DFT results

HSE06 hybrid DFT predicts that the C interstitial in beta-trisilicon tetranitride (space group P6₃/m, no. 176) (charge +3, spin 1/2, about Cs symmetry, nucleus: N with 1 C at 1.43 Å and 3 Si at 1.86 to 1.89 Å, 1.43 Å from the atom with the most spin, mean of 2 alike) has an a_iso(¹⁴N) of 6.78 MHz, a ¹⁴N dipolar HFCC A_dip (A∥ = A_iso + 2A_dip) of 3.28 MHz, a quadrupolar coupling constant CQ for nitrogen-14 of 2.32 MHz, an electric field gradient asymmetry parameter of 0.33, a Voronoi spin population of the atom of 0.053 electrons and a l = 0 projected spin population in the atom's PAW sphere of 0.002 electrons.
HSE06 hybrid DFT predicts that Sb on N's site in wurtzite GaN (space group P63mc) (charge +2, spin 1, about C1 symmetry, nucleus: N with 4 Ga at 1.91 to 1.98 Å, 3.16 Å from the atom with the most spin) (remark: the ground state is unsure) has an a_iso(¹⁴N) of 6.44 MHz, a ¹⁴N dipolar HFCC A_dip (A∥ = A_iso + 2A_dip) of 2.78 MHz, a quadrupolar coupling constant CQ for nitrogen-14 of 0.68 MHz, an electric field gradient asymmetry parameter of 0.56, a Voronoi spin population of the atom of 0.106 electrons and a l = 0 projected spin population in the atom's PAW sphere of 0.006 electrons.